First-principles data

At the B3LYP-D4/C-PCM with no outer waters level, [TiF$_3$(H$_2$O)$_3$]⁺ in aqueous solution (S = 0 state in a distorted octahedral environment) shows a titanium–fluorine bond length of 1.780 angstrom, a shortest titanium–water bond length of 2.107 angstrom and a longest Ti–water bond distance of 2.116 angstrom.